Task: estimate the DFT-r2SCAN result for a Be substitutional on In (BeIn) in indium aluminum phosphide (InAl<sub>3</sub>P<sub>4</sub>) (P-43m) (ordered alloy).
Answer: distance between Be and its nearest neighbor P in the -1 charge state 2.23 Å and Be dopant offset from the lattice site at q = -1 0.01 Å